Calculated properties

With r2SCAN+SOC, we obtain for La2PtZn in Amm2 an E_form of -0.77 eV/atom.

Calculations on ZrTiV2O8 in P1 with HSE06 hybrid DFT yield an E_form of -2.95 eV/atom.

With BLYP, we obtain for Pd2Cl5F3 in Cm (remark: doubtful: it includes the strain energy of another functional's geometry) an E_form of -0.56 eV/atom.

Calculations on Sr2Ca4TeSe5 in C2/m with optB88-vdW (remark: doubtful: it includes the strain energy of another functional's geometry) yield an E_form of -2.08 eV/atom.

With r2SCAN meta-GGA, we obtain for Cd2Zr3O8 in C2/m an E_form of -2.87 eV/atom.

Calculations on GePtO4 in I41md with DFT (PBEsol) yield an E_form of -1.16 eV/atom.

Calculations on Sr2PdPtSb2 in Pc with r2SCAN meta-GGA yield an E_form of -1.06 eV/atom.

Calculations on ScC3O6H3 in R3m with DFT-LDA (remark: doubtful: it includes the strain energy of another functional's geometry) yield an E_form of -1.57 eV/atom.